Calculated properties

crystal; space group; system; functional; remark; result; measured
Sr4SnS5; I4/m; -; LDA; doubtful: it includes the strain energy of another functional's geometry; heat of formation -2.1 eV per atom; -
RuSn2HfBa4O12; R-3m, rhombohedral; -; HSE06; -; magnetic moment 0.1 Bohr magnetons per atom; -
AlGa3N3Sb; Pm, monoclinic; -; r2SCAN; -; mean Sb-site bond distance (CN = 4) 2.761 Å; -
Cd2BaRb2S4; C2/m, monoclinic; -; PBEsol; -; CBM effective mass 0.28 mₑ; -
SnCu2SbBi2; Cm, monoclinic; -; PBEsol; -; bulk modulus B 68 GPa; -
Ba3In2O5Se; P4/mmm; -; LDA; doubtful: the gap is so narrow that the bands may be inverted; direction-averaged hole mass m_h (harmonic mean) 0.617 mₑ; -
MnTaSe5; P2_1/m, monoclinic; -; PBEsol; not the ground state; magnetic moment 0.5 Bohr magnetons per atom; -
Sc3FeGa3Ge2; P-62m; -2% biaxial strain in the (10-10) plane; r2SCAN; -; "c-axis length 3.880 Å; crystallographic density D_x 6.128 g/cm^3; ⟨d_NN⟩ 2.555 Å; minimum first-shell distance around Ga 2.467 Å; d_max from Ga to its first coordination shell 2.699 Å; strain along the (10-10) plane normal 1.368 %"; -
Zr4Co3NiSi4; I-42m; +0.5% biaxial strain in the (001) plane; PBEsol; doubtful: the smearing may have much effect on the result; magnetic moment 0.2 Bohr magnetons per atom; -
WLiNaO4; I-4, tetragonal; -; HSE06; -; computed band gap 6.6 eV; -
PbW3; Pm-3n, cubic; -; PBEsol; -; "N(E) within ~0.2 eV of E_F 0.581 states/eV per atom; Voigt–Reuss–Hill shear modulus 92.91 GPa; modulus of elasticity (Hill average) 247.7 GPa; elastic stiffness coefficient c11 434.7 GPa; elastic stiffness coefficient c12 154.0 GPa; elastic stiffness coefficient c44 70.07 GPa"; -
Ca3Mo2O7; I4/mmm; on the lattice of Ca3Mn2O7; LDA; -; computed band gap 0.0 eV; -
NbHfO4; I-4m2, tetragonal; -; PBEsol; -; mean atomic volume 13 Å³ per atom; -
Al5Cu6Nb; Cmmm, orthorhombic; -; r2SCAN; -; "crystallographic density D_x 6.296 g/cm^3; ⟨d_NN⟩ 2.532 Å; mean Nb-site bond distance (CN = 14) 2.806 Å"; -
PtNiPdSi2; Pmc2_1, orthorhombic; -; HSE12s+SOC; -; computed band gap 0.0 eV; -
C7H6N4S; P-1, triclinic; -; optB88-vdW; -; computed band gap 2.0 eV; -
C6H14N4O4Te2; P-1; -; rVV10; -; bulk modulus B 11 GPa; -
NiLa3N3; P4/mmm, tetragonal; -; r2SCAN; -; mean atomic volume 18 Å³ per atom; -
Ga2NiRh3; P-3m1, trigonal; ε_[1-100] = -1%, uniaxial; MACE-MPA-0 (machine-learned potential); -; "total energy per atom referenced to zero strain 0.639 meV per atom; σ_uniaxial (tensile > 0) -1.557 GPa"; -
L12 Pt3Fe; Pm-3m, cubic; +1.6% biaxial (001) strain at constant perpendicular cell length; LDA; not the ground state; magnetic moment 1.0 Bohr magnetons per atom; unstrained Pt3Fe (disordered fcc, Fm-3m): saturation moment per atom = 1 μB (disordered by cold working, low temperature)
AlCo5IrMo; Amm2, orthorhombic; -1% (100) biaxial strain; r2SCAN; -; mean atomic volume 11 Å³ per atom; -
Bi2Ba; Fd-3m, cubic; -; HSE06; doubtful; ΔE (vs. P21/m phase) 114.1 meV per atom; -
CdSbTe2Cl; C2/m, monoclinic; -; HSE12; without LO-TO splitting; ω_max(Γ) 200 cm^-1; -
Ag7Zr6F31; R-3; +1% uniaxial strain along [11-20], other dimensions held; HSE06; -; computed band gap 4.9 eV; -